Computed values

reaction Si3H8* → SiH3SiH2* + SiH3* on Si-terminated MnP-type RhSi(011) (axes b < a < c) precovered with 4.4 CH2CHCH2 per nm², surface cell area 1.58 nm² by harmonic transition-state theory on optB88-vdW//rev-vdW-DF2 (remark: the same calculation in rev-vdW-DF2 missed its lab check on clean surfaces' barriers; no saddle, and the path may rise further) -> 200 °C forward rate constant, log10(k/s⁻¹) -15.3, 300 °C forward rate constant, log10(k/s⁻¹) -10.1, 400 °C forward rate constant, log10(k/s⁻¹) -6.5, log10 of the reactive sticking probability at 300 °C, assuming no blocking by the layer -21.7
reaction CoCp2* → Co(cyclo[CCHCHCHCH])(Cp)* + H* on Co/Si-terminated CoSi(100) precovered with 10.2 H per nm², surface cell area 1.56 nm² by harmonic transition-state theory on r2SCAN+rVV10//rev-vdW-DF2 (remark: the same calculation in rev-vdW-DF2 missed its lab check on clean surfaces' barriers; the energy of spin polarization is rev-vdW-DF2's; includes a transfer of charge that depends on the cell, and is probably overstated; the slab's lower magnetic state isn't used; may be too fast, as any rise to the separated fragments isn't counted) -> 200 °C forward rate constant, log10(k/s⁻¹) 9.1, 300 °C forward rate constant, log10(k/s⁻¹) 9.6, 400 °C forward rate constant, log10(k/s⁻¹) 10.0
Si<sub>3</sub>H<sub>8</sub>* → SiH<sub>3</sub>SiH<sub>2</sub>* + SiH<sub>3</sub>* on NbSi<sub>2</sub>(10-12) with Si termination and a N(CH<sub>3</sub>)<sub>2</sub> precoverage of 3.9 per nm², surface cell area 1.53 nm² by harmonic transition-state theory on RPBE//rev-vdW-DF2 (remark: an adsorbed state may be short-lived; it may split as it lands; the surface itself rearranges; the layer rearranges into a higher form than its reference, and a lower one may exist; only an estimate, as no saddle converged; the reactant is unbound in this method, so this means little) -> 200 °C forward rate constant, log10(k/s⁻¹) -11.2, 300 °C forward rate constant, log10(k/s⁻¹) -7.8, 400 °C forward rate constant, log10(k/s⁻¹) -5.4
reaction HfH(cyclo[CCHCHCHCH])(NH)Cl* → HfH(NH)Cl* + cyclo[CCHCHCHCH]* on Hf/N-terminated HfN(100) by harmonic transition-state theory on rev-vdW-DF2 (remark: this method missed its lab check on barriers; the saddle has no imaginary mode on a rigid slab; an earlier saddle may be higher) -> 200 °C forward rate constant, log10(k/s⁻¹) 1.4, 300 °C forward rate constant, log10(k/s⁻¹) 3.4, 400 °C forward rate constant, log10(k/s⁻¹) 4.8, log10 of the reverse rate coefficient in s⁻¹ per surface site at 300 °C, for unit coverages of the reacting species 12.1
scission of surface-bound CHCHCCHC into surface-bound CHCHCCH and a carbon adatom on the Al termination of NiAl(100) by harmonic transition-state theory on r2SCAN+rVV10//rev-vdW-DF2 (remark: the same calculation in rev-vdW-DF2 missed its lab check on barriers) -> 200 °C forward rate constant, log10(k/s⁻¹) 0.2, 300 °C forward rate constant, log10(k/s⁻¹) 2.4, 400 °C forward rate constant, log10(k/s⁻¹) 3.9, log10 of the reverse rate coefficient in s⁻¹ per surface site at 300 °C, for unit coverages of the reacting species -2.2
the reaction HfCp2Cl2* + SiI3* → HfCp2Cl* + SiClI3* on Si-terminated HfSi(210) (axes b < c < a) by harmonic transition-state theory on optB88-vdW//rev-vdW-DF2 (remark: the same calculation in rev-vdW-DF2 missed its lab check on barriers; an adsorbate has partly split; only an estimate, as no saddle converged) -> base-10 logarithm of the per-site forward rate constant in s⁻¹ at 200 °C and unit coverages -4.4, base-10 logarithm of the per-site forward rate constant in s⁻¹ at 300 °C and unit coverages -1.4, base-10 logarithm of the per-site forward rate constant in s⁻¹ at 400 °C and unit coverages 0.7
reaction Ti(cyclo[CCHCHCHCH])* → Ti* + cyclo[CCHCHCHCH]* on Si/Ti-terminated C54-TiSi2(131) (axes a < b < c) by harmonic transition-state theory on RPBE//rev-vdW-DF2 (remark: DFT didn't follow the whole path) -> 200 °C forward rate constant, log10(k/s⁻¹) -5.9, 300 °C forward rate constant, log10(k/s⁻¹) -2.5, 400 °C forward rate constant, log10(k/s⁻¹) -0.1, log10 of the reverse rate coefficient in s⁻¹ per surface site at 300 °C, for unit coverages of the reacting species 2.9
the reaction NiCl* → Ni* + Cl* on Ni-terminated δ-Ni2Si(100) (axes b < a < c) precovered with 15.3 Si per nm², 1.05 nm² cell by harmonic transition-state theory on rev-vdW-DF2 (remark: this method missed its lab check on clean surfaces' barriers; a bond is so stretched that an adsorbate may be little more than its pieces; the barrier may be far too high, as the path may not begin at the reactant's lowest pose) -> 200 °C forward rate constant, log10(k/s⁻¹) 6.6, 300 °C forward rate constant, log10(k/s⁻¹) 7.6, 400 °C forward rate constant, log10(k/s⁻¹) 8.3
surface reaction COH* → CO* + H* on aluminum-terminated D023-ZrAl<sub>3</sub>(110) by harmonic transition-state theory on rev-vdW-DF2 (remark: this method missed its lab check on barriers) -> 200 °C forward rate constant, log10(k/s⁻¹) 9.2, 300 °C forward rate constant, log10(k/s⁻¹) 9.9, 400 °C forward rate constant, log10(k/s⁻¹) 10.4, log10 of the reverse rate coefficient in s⁻¹ per surface site at 300 °C, for unit coverages of the reacting species -0.3
bond cleavage in adsorbed SiF<sub>2</sub>I yielding SiF<sub>2</sub>* + I* on the Mo/Si termination of tetragonal MoSi<sub>2</sub>(110) by harmonic transition-state theory on RPBE//rev-vdW-DF2 (remark: no saddle, and the path may rise further) -> 200 °C forward rate constant, log10(k/s⁻¹) 12.0, 300 °C forward rate constant, log10(k/s⁻¹) 12.1, 400 °C forward rate constant, log10(k/s⁻¹) 12.1, log10 of the reverse rate coefficient in s⁻¹ per surface site at 300 °C, for unit coverages of the reacting species 12.5
Rh(COD)(Cp)(ads) + O(ads) → Rh(cyclo[CCH<sub>2</sub>CH<sub>2</sub>CHCHCH<sub>2</sub>CH<sub>2</sub>CH])(Cp)(ads) + OH(ads) on Rh(100), cod: 1,5-cyclooctadiene by harmonic transition-state theory on r2SCAN+rVV10//rev-vdW-DF2 (remark: the same calculation in rev-vdW-DF2 missed its lab check on barriers) -> base-10 logarithm of the per-site forward rate constant in s⁻¹ at 200 °C and unit coverages -3.4, base-10 logarithm of the per-site forward rate constant in s⁻¹ at 300 °C and unit coverages -0.6, base-10 logarithm of the per-site forward rate constant in s⁻¹ at 400 °C and unit coverages 1.4
NH<sub>3</sub>* → NH<sub>2</sub>* + H* on Ir(211) at a MeCp precoverage of 1.6 nm⁻², surface cell area 1.82 nm² by harmonic transition-state theory on r2SCAN+rVV10//rev-vdW-DF2 (remark: the same calculation in rev-vdW-DF2 missed its lab check on clean surfaces' barriers) -> 200 °C forward rate constant, log10(k/s⁻¹) 4.4, 300 °C forward rate constant, log10(k/s⁻¹) 5.9, 400 °C forward rate constant, log10(k/s⁻¹) 7.0, log10 of the reverse rate coefficient in s⁻¹ per surface site at 300 °C, for unit coverages of the reacting species -1.6
reaction Co(Me-amd)2* → Co(CH3NC(CH2)NCH3)(Me-amd)* + H* on Si-terminated CoSi2(111) precovered with 6.1 Co per nm², 1.49 nm² cell, Me-amd: N,N'-dimethylacetamidinate by harmonic transition-state theory on RPBE//rev-vdW-DF2 (remark: the program warned about an electronic state; may be too fast, as any rise to the separated fragments isn't counted) -> 200 °C forward rate constant, log10(k/s⁻¹) 5.6, 300 °C forward rate constant, log10(k/s⁻¹) 6.8, 400 °C forward rate constant, log10(k/s⁻¹) 7.6, log10 of the reactive sticking coefficient at 300 °C -6.9
reaction Ru(dmbd)(CO)3* → Ru(dmbd)(CO)2* + CO* on Ru(10-15) precovered with 5.9 O per nm², 1.69 nm² cell, dmbd: 2,3-dimethylbutadiene by harmonic transition-state theory on RPBE//rev-vdW-DF2 (remark: the search may have missed a lower arrangement of the layer; may be too fast, as any rise to the separated fragments isn't counted) -> 200 °C forward rate constant, log10(k/s⁻¹) 11.8, 300 °C forward rate constant, log10(k/s⁻¹) 12.1, 400 °C forward rate constant, log10(k/s⁻¹) 12.2, log10 of the reactive sticking probability at 300 °C, assuming no blocking by the layer -7.4
reaction IrCl(CO)<sub>3</sub>* → IrCl(CO)<sub>2</sub>* + CO* on the Al/Ir termination of IrAl(110) precovered by Cl at 5.9 per nm², surface cell area 1.02 nm² by harmonic transition-state theory on optB88-vdW//rev-vdW-DF2 (remark: the same calculation in rev-vdW-DF2 missed its lab check on clean surfaces' barriers; the layer rearranges into a higher form than its reference, and a lower one may exist; an adsorbed state may be short-lived; the surface itself rearranges; may be too fast, as any rise to the separated fragments isn't counted; further bonds break past the saddle) -> 200 °C forward rate constant, log10(k/s⁻¹) 8.6, 300 °C forward rate constant, log10(k/s⁻¹) 9.4, 400 °C forward rate constant, log10(k/s⁻¹) 9.9
reaction Pt(CH2CHCH2)2* → Pt(CH2CHCH2)(CH2CHCH)* + H* on Si-terminated PtSi(011) (axes b < a < c) precovered with 2.5 H per nm², surface cell area 1.58 nm² by harmonic transition-state theory on optB88-vdW//rev-vdW-DF2 (remark: the same calculation in rev-vdW-DF2 missed its lab check on clean surfaces' barriers; the barrier may be too low, as DFT didn't follow the whole path; may be too fast, as any rise to the separated fragments isn't counted) -> 200 °C forward rate constant, log10(k/s⁻¹) 4.3, 300 °C forward rate constant, log10(k/s⁻¹) 5.8, 400 °C forward rate constant, log10(k/s⁻¹) 6.9, log10 of the reactive sticking probability at 300 °C, assuming no blocking by the layer 0.0
Ru(C<sub>2</sub>H<sub>4</sub>)Cl(CO)<sub>3</sub>* → RuCl(CO)<sub>3</sub>* + C<sub>2</sub>H<sub>4</sub>* on Al/Ru-terminated RuAl(110) by harmonic transition-state theory on rev-vdW-DF2 (remark: this method missed its lab check on barriers; a ligand is bound by another atom than usual; no saddle was found on the path) -> 200 °C forward rate constant, log10(k/s⁻¹) 5.4, 300 °C forward rate constant, log10(k/s⁻¹) 7.5, 400 °C forward rate constant, log10(k/s⁻¹) 9.0
reaction Sc(MeCp)3* → Sc(cyclo[C(CH2)CHCHCHCH])(MeCp)2* + H* on Al/Sc-terminated Al3Sc(111) precovered with 2.5 CH3CH(CH2)CH3 per nm², surface cell area 2.03 nm² by harmonic transition-state theory on rev-vdW-DF2 (remark: this method missed its lab check on clean surfaces' barriers; the surface itself rearranges; the layer rearranges into a higher form than its reference, and a lower one may exist; may be too fast, as any rise to the separated fragments isn't counted) -> 200 °C forward rate constant, log10(k/s⁻¹) 0.7, 300 °C forward rate constant, log10(k/s⁻¹) 2.8, 400 °C forward rate constant, log10(k/s⁻¹) 4.3
decomposition of surface-bound SiHF to surface-bound SiH and F on Si-terminated ZrSi<sub>2</sub>(021) (c < a < b) by harmonic transition-state theory on RPBE//rev-vdW-DF2 (remark: the barrier may be too low, as DFT didn't follow the whole path) -> 200 °C forward rate constant, log10(k/s⁻¹) 5.9, 300 °C forward rate constant, log10(k/s⁻¹) 7.0, 400 °C forward rate constant, log10(k/s⁻¹) 7.8, log10 of the reverse rate coefficient in s⁻¹ per surface site at 300 °C, for unit coverages of the reacting species 5.2
scission of surface-bound SiH(CH<sub>3</sub>)<sub>2</sub> into surface-bound SiHCH<sub>3</sub> and CH<sub>3</sub> on Pt(111) by harmonic transition-state theory on optB88-vdW//rev-vdW-DF2 (remark: the same calculation in rev-vdW-DF2 missed its lab check on barriers; an earlier saddle may be higher; a reactant or product has no intact minimum; further bonds break past the saddle) -> 200 °C forward rate constant, log10(k/s⁻¹) 9.8, 300 °C forward rate constant, log10(k/s⁻¹) 10.1, 400 °C forward rate constant, log10(k/s⁻¹) 10.4
cleavage of SiH<sub>3</sub>N(CH<sub>3</sub>)<sub>2</sub>* into SiH<sub>2</sub>N(CH<sub>3</sub>)<sub>2</sub>* and H* on NiSi(111) with Ni/Si termination and 1.9 preadsorbed EtCp per nm², surface cell area 1.54 nm² by harmonic transition-state theory on optB88-vdW//rev-vdW-DF2 (remark: the same calculation in rev-vdW-DF2 missed its lab check on clean surfaces' barriers; the saddle has no imaginary mode on a rigid slab; the saddle is mainly another motion than the bond's breaking; may be too fast, as any rise to the separated fragments isn't counted) -> 200 °C forward rate constant, log10(k/s⁻¹) 10.9, 300 °C forward rate constant, log10(k/s⁻¹) 11.2, 400 °C forward rate constant, log10(k/s⁻¹) 11.4
reaction Sc(Me-amd)2* → Sc(CH3NC(CH3)NCH2)(Me-amd)* + H* on Sc/Si-terminated ScSi(010) (axes c < a < b), Me-amd: N,N'-dimethylacetamidinate by harmonic transition-state theory on r2SCAN+rVV10//rev-vdW-DF2 (remark: the same calculation in rev-vdW-DF2 missed its lab check on barriers) -> 200 °C forward rate constant, log10(k/s⁻¹) 3.6, 300 °C forward rate constant, log10(k/s⁻¹) 5.2, 400 °C forward rate constant, log10(k/s⁻¹) 6.3, log10 of the reverse rate coefficient in s⁻¹ per surface site at 300 °C, for unit coverages of the reacting species 4.2
reaction Al(dmap)(CH3)2* → Al(dmap)(CH3)* + CH3* on Al-terminated Ni2Al3(10-11), dmap: 1-dimethylamino-2-propoxide by harmonic transition-state theory on r2SCAN+rVV10//rev-vdW-DF2 (remark: the same calculation in rev-vdW-DF2 missed its lab check on barriers; the saddle has no imaginary mode on a rigid slab) -> 200 °C forward rate constant, log10(k/s⁻¹) 9.0, 300 °C forward rate constant, log10(k/s⁻¹) 9.5, 400 °C forward rate constant, log10(k/s⁻¹) 9.9, log10 of the reverse rate coefficient in s⁻¹ per surface site at 300 °C, for unit coverages of the reacting species 2.2, log10 of the reactive sticking coefficient at 300 °C 0.0
reaction Ta(NH3)Cp(CO)2* → Ta(NH2)Cp(CO)2* + H* on N-terminated ε-TaN(10-11) by harmonic transition-state theory on rev-vdW-DF2 (remark: this method missed its lab check on barriers; a bond is so stretched that an adsorbate may be little more than its pieces; a pose with a barely broken bond is lower) -> 200 °C forward rate constant, log10(k/s⁻¹) 6.6, 300 °C forward rate constant, log10(k/s⁻¹) 7.6, 400 °C forward rate constant, log10(k/s⁻¹) 8.3